First-principles data

a-InGaZnO4, O atom (bonded to 3 In; 2.67 Å from the defect) at an O vacancy holding one H (charge -1; as H on metal; the missing O was bonded to 3 In and 1 Ga; nearest metals In at 2.1 Å, In at 2.3 Å, Ga at 2.4 Å, In at 2.6 Å and Ga at 3.7 Å)
functional: r²SCAN
remark: not checked against measurements; a learned potential made the glass; metals trap two of the electrons, and in HSE06 such forms are almost never as stable as charge +1; without the cell's charged background, about 0.2 eV higher per unit of positive charge; with the core hole its sign may differ
O 1s binding energy shift without final-state effects, relative to the O average in the defect-free film: -0.38 eV
initial-state O 1s core-level binding energy shift relative to the same atom in the defect-free structure: -0.09 eV